Calculations on ScPtAl (space group P-62m) with BEEF-vdW yield a volume of 17.8 Å³ per atom.